HSEsol run on Sc4AsTe3 (I4/mmm), (100) surface, 11.4 Å film finished: density of states N(E) averaged over approximately EF ± 0.2 eV = 0.552 states/eV per atom
PBEsol run on rhombohedral V3Mo3Sb2 (R32), (10-10) surface, 4.1 Å thick film finished: density of states N(E) averaged over approximately EF ± 0.2 eV = 0.868 states/eV per atom
r²SCAN+SOC run on rhombohedral Sr2PdZn (R3m), (11-20) surface, 8.8 Å thick film finished: density of states N(E) averaged over approximately EF ± 0.2 eV = 0.533 states/eV per atom
r²SCAN+rVV10 run on Co3CuAl4 (P2/m), (110) surface, 6.9 Å film finished: density of states N(E) averaged over approximately EF ± 0.2 eV = 0.609 states/eV per atom
PBEsol run on hexagonal TiSe (P-6m2), (11-20) surface, 11.8 Å thick film finished: density of states N(E) averaged over approximately EF ± 0.2 eV = 0.670 states/eV per atom
LDA run on hexagonal CaAuAl (P-62m), (10-10) surface, 18.5 Å thick film finished: density of states N(E) averaged over approximately EF ± 0.2 eV = 0.527 states/eV per atom
LDA run on tetragonal V5Se4 (I4/m) finished: density of states N(E) averaged over approximately EF ± 0.2 eV = 0.769 states/eV per atom
HSE06 run on YScAu2Ga2, (11-20) film, about 9 Å thick, with Cu for the outermost Au finished: density of states N(E) averaged over approximately EF ± 0.2 eV = 0.351 states/eV per atom
LDA run on TaMo (Pmmm), (001) surface, 11.4 Å film finished: density of states N(E) averaged over approximately EF ± 0.2 eV = 0.767 states/eV per atom
TM run on tetragonal WPd3 (I4/mmm), (1 0 0) surface, 5.8 Å thick film finished: density of states N(E) averaged over approximately EF ± 0.2 eV = 1.103 states/eV per atom
SG4 run on NiAgCu4Al2 (R3m), (11-20) surface, 4.1 Å film (remark: doubtful) finished: density of states N(E) averaged over approximately EF ± 0.2 eV = 0.383 states/eV per atom
r2SCAN run on tetragonal Ti5MnRh4 (P4/mmm), (1 1 0) surface, 8.4 Å thick film finished: density of states N(E) averaged over approximately EF ± 0.2 eV = 0.756 states/eV per atom